Compound, Symmetry, System, Functional, Result
Zr4Cr4Si7, "I4/mmm, tetragonal", spin polarization neglected, r²SCAN, density 5.74 g/cm³; cohesive energy 5.19 eV/atom; states at Fermi level 0.805 per eV per atom
Na5Ca2Al(PO4)4, "Cc, monoclinic", -, diffusion Monte Carlo on cohesion (with LDA's fixed nodes), cohesive energy by diffusion Monte Carlo 5.34 eV per atom
PrRhGe3, "I4mm, tetragonal", (101)-oriented surface, r²SCAN, surface energy 1.1 J/m2
SrMn4O8, "C2/m, monoclinic", -, r²SCAN+U, formation energy -2.2 eV/atom
Cu2ZnO4, I41/amd, -, HSE, bulk modulus in HSE06 86.9 GPa; shear modulus in HSE06 43 GPa; Young's modulus in HSE06 112 GPa
NaCaYCdF8, I-4m2, (111) surface, r²SCAN, surface energy 0.6 J/m2
Al2CS, "R-3m, rhombohedral", -, r²SCAN, bulk modulus 44 GPa
MgGa2GeN4, "Pmn2_1, orthorhombic", -, r²SCAN+rVV10, shear modulus 101 GPa; Young's modulus 257 GPa
LiHC2O2, "P-1, triclinic", -, diffusion Monte Carlo on cohesion (with LDA's fixed nodes), cohesive energy by diffusion Monte Carlo 5.26 eV per atom
BaSr2AlO4F, "I4/mcm, tetragonal", (112)-oriented surface, r²SCAN, surface energy 1.0 J/m2
V3MoO6, Pna21, -, r²SCAN+U, density 5.11 g/cm³; energy above competing phases 78 meV/atom
PtGeTe, P213, -, r²SCAN, density 10.52 g/cm³; energy above competing phases 29 meV/atom; cohesive energy 4.42 eV/atom
BaIr2In3, Cmcm, -, r²SCAN+rVV10, shear modulus 27 GPa; Young's modulus 74 GPa
La2Mn3ZnGe4, "P-4m2, tetragonal", -, r²SCAN, shear modulus 55 GPa; Young's modulus 134 GPa
Sr3Ta2O8, "C2/m, monoclinic", spin polarization neglected, HSE, calculated least direct gap 5.90 eV; density 6.00 g/cm³
Co5Ir3, "C2/c, monoclinic", -, r²SCAN, volume 12 Å³/atom